First-principles data

In experiments on Mo3Ge (Pm-3n), the formation enthalpy is -21 kJ/mol. A15 Mo₃Ge (Pm3̄n) was studied in PET-OMAD-S (machine-learned potential), where its formation energy per atom equals -0.2 eV/atom.
Within HSE06, Rh₃Ga₂Al (P4/mmm) (with the lattice vectors of Co₃Ga₂Al) is found to have a density of electronic states g(E) within roughly 0.2 eV on either side of the Fermi level of 0.169 states/eV per atom.
Within TM, Zr₆Cr₃Ir₂Pd (Cmmm) is found to have a magnetization M of 0.2 Bohr magnetons per atom.
ZrAu₆Al (P4/mmm) was studied in rMS-RPBEl, where its density of electronic states g(E) within roughly 0.2 eV on either side of the Fermi level equals 0.547 states/eV per atom.
Within PBEsol, cesium tetrachloropalladate(II) (P4/mmm) (remark: without LO-TO splitting) is found to have a highest Γ-point phonon frequency of 326 cm-1.
Within r2SCAN+D4, Be₂CuInS₄ (I4̄2m) is found to have a volume of 17 Å3/atom.
Within HSE06, Cd₂SiGeN₄ (I4̄) is found to have a highest Γ-point phonon frequency of the simulation cell of 868.8 cm-1 and a CdGeN₂–CdSiN₂ mixing energy (I4̄2d endmembers as reference) of 3.645 meV/atom.
Within SevenNet-0+D3(BJ) (machine-learned potential), antifluorite magnesium silicide (-2% (111) biaxial strain) is found to have an E_strain of 5.707 meV/atom and an average of the two in-plane principal stresses (tension taken as positive) of -2.279 GPa.
Within MACE-MPA-0 (machine-learned potential), SrMg₂La (P4/mmm) is found to have a formation energy per atom of -0.1 eV/atom.
Within PBEsol, RuRh3Al4 (P4/mmm) is found to have a min. optical phonon freq. at Γ (imag. as negative) of 97.41 cm-1, a phonon-limited basal-plane resistivity at room temperature of 5.008 uOhm cm, a 300 K lattice-scattering resistivity along c of 4.276 uOhm cm, an e-ph coupling constant of 0.100 and an electron mean free path (EMFP) at room temperature of 48.13 nm.
In₃AlAsP₃ (Pmm2) was studied in HSE06, where its volume equals 25 Å3/atom.
KMg₄Sb₃ (R3̄m) (+3% (0001) biaxial strain, out-of-plane dimension fixed) was studied in DD-r2SCANH, where its theoretical lowest direct bandgap equals 1.478 eV.
rutile TaO2 (P42/mnm) was studied in HSE06, where its density of electronic states g(E) within roughly 0.2 eV on either side of the Fermi level equals 0.249 states/eV per atom.
HfZr₃Ga₄Sb₄ (I4mm) was studied in r2SCAN, where its ρ equals 7.767 g/cm3, its average nearest-neighbour interatomic distance equals 2.852 Å, its length of lattice vector a equals 5.563 Å, its cell length c equals 16.83 Å and its mean interatomic distance between zirconium and its 9 nearest neighbouring atoms equals 2.963 Å.
Ba2SiO4 (Fddd) was studied in SCAN+rVV10, where its theoretical lowest direct bandgap equals 4.717 eV.
Within PET-OMAD-S (machine-learned potential), SnSi₄ (C2/m) is found to have a polycrystalline shear modulus in the Voigt-Reuss-Hill approximation of 38.57 GPa, a Hill-averaged Young's modulus of 98.61 GPa, a Poisson's ratio (Hill) of 0.278, an empirically estimated Vickers hardness of 5.825 GPa, an aggregate compressional wave velocity V_P of 6.062 km s⁻¹ and an aggregate shear-wave velocity V_S of 3.361 km s⁻¹.